DFT results

| Crystal | Space group | Case | Functional | Remark | Result |
|---|---|---|---|---|---|
| NiSi | Pnma | randomly placed interstitial C atoms, 3.1 per 100 lattice sites, begun on the site that a learned potential chose | r²SCAN on PBEsol geometries | the interstitials may not be on their most stable site; many defects may have changed form on relaxing | rough proportion of the projected density of states (PDOS) at the Fermi energy due to nickel 81 %; rough proportion of the projected density of states (PDOS) at the Fermi energy due to silicon 17 %; rough proportion of the projected density of states (PDOS) at the Fermi energy due to carbon 2 % |
| titanium disilicide (TiSi$_{2}$) | Fddd, no. 70 | randomly distributed substitutional P on Si sites, 11.9 per 100 lattice sites, or 18% of the Si sites | r²SCAN on PBEsol geometries | - | rough proportion of the projected density of states (PDOS) at the Fermi energy due to titanium 80 %; rough proportion of the projected density of states (PDOS) at the Fermi energy due to silicon 16 %; rough proportion of the projected density of states (PDOS) at the Fermi energy due to phosphorus 4 % |
| copper (Cu) | Fm$\bar{3}$m, no. 225 | randomly distributed substitutional Al on Cu sites, 2.9 per 100 lattice sites | r²SCAN on PBEsol geometries | - | rough proportion of the projected density of states (PDOS) at the Fermi energy due to copper 99 %; rough proportion of the projected density of states (PDOS) at the Fermi energy due to aluminum 1 % |
| nickel monoaluminide (NiAl) | Pm$\bar{3}$m, no. 221 | randomly distributed substitutional Al on Ni sites, 6.1 per 100 lattice sites, or 12% of the Ni sites | r²SCAN on PBEsol geometries | - | rough proportion of the projected density of states (PDOS) at the Fermi energy due to nickel 88 %; rough proportion of the projected density of states (PDOS) at the Fermi energy due to aluminum 12 % |